Computed values

Fe2Ni3 (space group R-3m) by r2SCAN -> rigidity modulus 74.6 GPa, modulus of elasticity in tension 199 GPa, Poisson's ratio σ 0.33, density 8.63 g cm⁻³, incompressibility K 195 GPa, universal anisotropy 2.2